{"formula": "Y4Ga2N (yttrium gallium nitride)", "sg": "#139", "xc": "GGA-PBEsol", "shear modulus μ [GPa]": 36, "modulus of elasticity in tension [GPa]": 94}
{"formula": "α-bismuth tetratitanate", "case": "Al replacing Ti (Al_{Ti})", "xc": "derived from HSE06, and from the study of a defect (r2SCAN, against HSE06's band edges)", "energy distance of the dopant acceptor level from the valence or conduction band edge, whichever is closer [eV]": 0.84}